## an O vacancy near the interface of amorphous Al2O3 on amorphous SiO2, 0.1 Å into the amorphous SiO2 from interface 2, at a site bonded to 1 Al + 1 Si
HSE06 results
remark: one site in one model; a nearby site is lower; a lower state of another sort isn't counted; includes a wider rearrangement of the stack; not converged with the cell's size; this method missed its lab check
Fermi level above the amorphous Al₂O₃ VBM at which charge states +2 and 0 have equal formation energy: 1.74 eV
thermodynamic transition level (+2/0), energy below the conduction band minimum of amorphous Al₂O₃: 3.70 eV
Fermi level above the amorphous SiO₂ VBM at which charge states +2 and 0 have equal formation energy: 2.22 eV
thermodynamic transition level (+2/0), energy below the conduction band minimum of amorphous SiO₂: 5.25 eV